Simulation summary

Crystal  Symmetry  Method  Result
Ca3Ag2ZnPb3  P-6m2  r²SCAN  magnetic moment 0.00 μB/atom
strontium monotelluride (SrTe)  P6_3/mmc  r²SCAN  formation energy -1.98 eV/atom
RbCuO  Pnma  r2SCAN+rVV10  magnetic moment 0.00 μB/atom
HfOsP  P-62m  r²SCAN  magnetic moment 0.00 μB/atom
BaInSnH  P3m1  r²SCAN  density 5.75 g/cm³; energy above competing phases -27 meV/atom; cohesive energy 3.10 eV/atom
LiNi3N  Pm-3m  r²SCAN  formation energy -0.15 eV/atom
NaMg(HCO2)3  P2_13  r²SCAN  formation energy -1.42 eV/atom
RuSeS  P2_13  r2SCAN+rVV10  magnetic moment 0.00 μB/atom